Compound; Theory; Remark; Result
amorphous Hf-Sc-O-N (cation ratio Hf:Sc = 67:33, N/(N+O) = 0.34); r2SCAN with HSE06's shift; a learned potential made the glass; "calculated optical band gap Eg from the Tauc plot 3.44 eV; refractive index n at λ = 633 nm 2.360"
amorphous Sn–Ge–Te (9 at.% Sn, 11 at.% Ge and 80 at.% Te); r2SCAN with HSE06's shift; "a learned potential made the glass; this method failed a lab check: Tauc gap, between like materials"; calculated optical band gap Eg from the Tauc plot 0.303 eV
amorphous Sb35As5Se35Te25; r2SCAN+rVV10; a learned potential made the glass; "density 5.444 g cm⁻³; elastic modulus 20.5 GPa; mean number of nearest neighbours 2.55; bond length (mean) 2.723 angstrom; formation energy -0.0956 eV per atom"
amorphous H48B22N22C8 at 1.651 g/cm³; r2SCAN+rVV10; a learned potential made the glass; "elastic modulus 80.9 GPa; mean number of nearest neighbours 3.47; bond length (mean) 1.494 angstrom; formation energy -0.496 eV per atom; calculated pressure 3.7 GPa"
amorphous Ge–Te–Se–S (21 at.% Ge, 29 at.% Te, 25 at.% Se and 25 at.% S); r2SCAN; a learned potential made the glass; low-frequency dielectric constant 11.2
amorphous tantalum bismuth oxide (Bi/(Ta+Bi) = 0.2); r2SCAN+rVV10; a learned potential made the glass; "density 7.810 g cm⁻³; elastic modulus 82.6 GPa; average cation coordination 5.67; bond length (mean) 2.033 angstrom; formation energy -2.78 eV per atom"
amorphous As–Se (41 at.% As and 59 at.% Se); r2SCAN; a learned potential made the glass; low-frequency dielectric constant 11.9
amorphous B0.4C0.24N0.36:H (50 at.% H, 2.376 g/cm3); r2SCAN+rVV10; a learned potential made the glass; "elastic modulus 290 GPa; mean number of nearest neighbours 3.91; bond length (mean) 1.533 angstrom; formation energy -0.135 eV per atom; calculated pressure 39 GPa"
amorphous LaSiTiOx (La:Si:Ti = 50:43:7); a learned potential; -; "density 4.612 g cm⁻³; atomic density 67.67 atoms/nm³; mean coordination of the cations 5.764"
amorphous B–N (54 at.% B and 46 at.% N, 2.927 g/cm3); r2SCAN+rVV10; a learned potential made the glass; "elastic modulus 436 GPa; mean number of nearest neighbours 3.65; bond length (mean) 1.541 angstrom; formation energy -0.805 eV per atom; calculated pressure 8.2 GPa"
amorphous Ge25As9Te66; HSE06; a learned potential made the glass; calculated E_gap (excl. tail states) 1.30 eV
amorphous Ge–Te–Se–S (20 at.% Ge, 30 at.% Te, 25 at.% Se and 25 at.% S); r2SCAN with HSE06's shift; a learned potential made the glass; refractive index n at λ = 1550 nm 2.866
amorphous GeSbSe (atomic ratio Ge:Sb:Se = 50:20:30); r2SCAN with HSE06's shift; "a learned potential made the glass; this method failed a lab check: Tauc gap, between like materials"; calculated optical band gap Eg from the Tauc plot 0.413 eV
amorphous Ge–Si–Se (18.5 at.% Ge, 15 at.% Si and 66.5 at.% Se); r2SCAN+D3; a learned potential made the glass; calculated E_gap (excl. tail states) 1.97 eV
amorphous Si–Se–S (26 at.% Si, 50 at.% Se and 24 at.% S); r2SCAN; a learned potential made the glass; low-frequency dielectric constant 5.65
amorphous AlLaTaSiOx (Al:La:Ta:Si = 56:20:18:6); r2SCAN; a learned potential made the glass; formation energy -3.23 eV per atom